We ran optB88-vdW on the Nb$_{2}$ZrC$_{3}$ (010) surface (Immm, #71) (9.0 Å film) (remark: doubtful: it includes the strain energy of another functional's geometry) and found that its γ$_{surf}$ is 1.71 J/m².
When the (100) surface of HfCu2Si2 (I4/mmm) (5.5 Å film) is calculated with r2SCAN (remark: doubtful), the D(E) averaged from about 0.2 eV below to about 0.2 eV above E$_{F}$ is 0.246 states/eV per atom.